Formula, Symmetry, System, Theory, Remark, Result
orthorhombic W3TaS4Se4, Imm2, "Vac_W^× center (next to 4 S and 2 Se), 24-atom supercell, referenced to the pure elements", PET-OMat-S (machine-learned potential), doubtful: it includes the strain energy of another functional's geometry, defect formation enthalpy ΔH_f 4.6 eV
orthorhombic NbTe5, Cmcm, -, r²SCAN+D3(BJ), -, ΔE_f -0.3 eV atom⁻¹
Cd7SSe2Te4, Cm, "Mn substituting for Cd (site 4 of 7), 1 in 14", r²SCAN+rVV10, -, substitution energy -0.3 eV
Fe7Ta6 mu phase, -, "(10-11) facet, 4.1 Å thick film", PET-OMat-S (machine-learned potential), -, surface energy per unit area 2.9 J/m2
orthorhombic AlNi2Nd2, Immm, -, r²SCAN, -, net magnetization 1.3 μB/atom
orthorhombic Pd4Sr3Sb4, Immm, "Vac_Sr^× center (12-fold site), 33-atom simulation cell", GGA-PBEsol, -, electronic DOS in a window of about ±0.4 eV centered on the Fermi energy 0.506 states/eV per atom
tetragonal AlCuAgTi, P4mm, -, GGA-PBEsol, -, electronic DOS in a window of about ±0.4 eV centered on the Fermi energy 0.682 states/eV per atom
hexagonal InPdSr, P-62m, "(10-10) facet, 19.6 Å thick film", r²SCAN, doubtful, electronic DOS in a window of about ±0.2 eV centered on the Fermi energy 0.529 states/eV per atom
anatase HfO2, I41/amd, "(110) surface, 8.4 Å film", DFT-LDA, doubtful: it includes the strain energy of another functional's geometry, surface energy per unit area 1.9 J/m2
monoclinic AlWO4, C2/m, "As_O center (site 3 of 3), 1 of 24 replaced", r²SCAN, -, total magnetization of the cell 1 μ_B; highest spin moment of any atom 0.216 μ_B
LaPdGaAl, R3m, -, MGGAC, -, electronic DOS in a window of about ±0.2 eV centered on the Fermi energy 0.571 states/eV per atom; ⟨v_F⟩ 4.436 10⁵ m/s
BaCaSr2Zn2Bi4, Cm, -, r²SCAN, -, ΔE_f -0.8 eV atom⁻¹
tetragonal Ag2RhZr, I4/mmm, "(100) facet, 7.6 Å thick film", SG4, -, surface energy per unit area 1.9 J/m2
rhombohedral NiInO3, R3c, "(11-20) facet, 5.2 Å thick film", HSE, -, net magnetization 0.2 μB/atom
Cu2CoBr4, I-42m, "(101) surface, 14.8 Å film", MACE-MPA-0 (machine-learned potential), -, surface energy per unit area 0.1 J/m2
cubic Ba3SiO5, P-43m, "Sb_Si center, 1 of 4 replaced", DFT-LDA, -, total magnetization of the cell 0.997 μ_B; highest spin moment of any atom 0.133 μ_B
TbPo, Fm-3m, "(110) surface, 9.0 Å film", HSE, -, net magnetization 3.2 μB/atom
CsSnS3, P-1, "(110) surface, 7.2 Å film", GGA-PBEsol, -, electron affinity (EA) 3.1 eV
tetragonal InIr2Ca2, P4/mbm, -, GGA-PBEsol, -, K_0 91 GPa
RuCo2Ni3Al6, I4mm, "neutral Co vacancy (14-fold site), 24-atom cell", HSE, -, electronic DOS in a window of about ±0.4 eV centered on the Fermi energy 0.195 states/eV per atom; spin polarization near E_F 3.86 %; total magnetization of the cell 3.966 μ_B; highest spin moment of any atom 1.476 μ_B
tetragonal InAlGa8Fe2, I4/m, -, GGA-PBEsol, -, ΔE_f -0.1 eV atom⁻¹
orthorhombic Al4RuNbTi2, Pmmm, "W_Nb center, 1 of 4 replaced", r²SCAN, -, cell length a 3.957 Å; length of lattice vector b 3.952 Å; c 7.858 Å; average distance from the dopant site to its 12 nearest neighbors 2.811 Å; relative change in volume per atom -0.796 %
WMo3CrC5, Amm2, -, r²SCAN, -, electronic DOS in a window of about ±0.4 eV centered on the Fermi energy 0.227 states/eV per atom
tetragonal AlRh2Nb, P4/mmm, -, PET-OMat-S (machine-learned potential), -, K_0 205 GPa
monoclinic BiSn2Au6, C2/c, "Sb_Bi center, 1 of 4 replaced", r²SCAN, -, electronic DOS in a window of about ±0.4 eV centered on the Fermi energy 0.362 states/eV per atom
TiHf2NbO8, Cmmm, -, r²SCAN, -, cell length a 6.700 Å; length of lattice vector b 6.784 Å; c 6.322 Å
orthorhombic AlGa2InP4, Amm2, "P_Ga^× center (site 1 of 2), 32-atom simulation cell", r²SCAN+D3(BJ), "doubtful: the moment doesn't fit the electron count, so bands are partly filled on this k-mesh", total magnetization of the cell 0.666 μ_B; highest spin moment of any atom 0.135 μ_B
tetragonal Sr2RaF6, I4/mmm, -, HSE, -, cell length a 4.225 Å; c 18.24 Å; density ρ 5.257 g/cm3; mean nearest-neighbour (NN) spacing 2.569 Å; closest atom–atom distance 2.546 Å
rhombohedral In4Au3AgO8, R-3m, -, HSE, -, harmonic average of the effective mass of holes over crystal directions 0.494 m₀; mixing enthalpy with respect to R-3m AgInO2 and R-3m AuInO2 -11.15 meV atom⁻¹
orthorhombic MoNbTaP3, Amm2, "(010) facet, 4.9 Å thick film", GGA-PBEsol, "doubtful: the cells may differ in a second way, such as a distortion that only some of them made, so their differences needn't come from the stated change", surface energy per unit area 2.5 J/m2
cubic In7Ni3, Im-3m, "Pb_In center (4-fold site), 1 of 28 replaced", vdW-DF2, doubtful: it includes the strain energy of another functional's geometry, substitution energy 0.5 eV
hexagonal Hf2AsP, P63/mmc, "(11-20) facet, 7.4 Å thick film", HSE, -, electronic DOS in a window of about ±0.2 eV centered on the Fermi energy 0.318 states/eV per atom